DFT results

At the DFT-LDA level, a bilayer of α-In2Se3-type In2Te3 (fourfold side up) on α-In2Se3-type In2Te3 (fourfold side down) in AbBcA CaBbC stacking (stacking listed bottom to top, anions in uppercase) (remark: not checked against measurements; a layer's own planes slip at some shifts, so it may keep its form only by symmetry) shows an energy relative to AbBcA BcAaB stacking of 56.83 meV per unit cell, an interlayer spacing between the facing atomic planes of 2.996 Å, an interlayer shear mode of rigid layers of 11.0 cm-1 and an interlayer breathing mode of rigid layers of 21.8 cm-1.